Task: estimate the SevenNet-0 (machine-learned potential) result for Hf3SiO8 in Cmmm, #65 (Pmmn site ordering).
Answer: ΔHf -3.25 eV/atom

Q: What does LDA give for wurtzite AlN in P63mc (+1.6% uniaxial strain along [0001], other dimensions held)?
A: The hole effective mass (harmonic mean over directions) is 0.746 m0, the E(ε) − E(0) is 2.796 meV atom⁻¹ and the uniaxial stress (tension positive) is 5.928 GPa.

Task: estimate the r²SCAN result for Sc5BN6 in R32, #155.
Answer: mean atomic volume 12.5 Å3/atom

Task: estimate the r²SCAN result for TaW2 in P-3m1, #164.
Answer: mean atomic volume 16.5 Å3/atom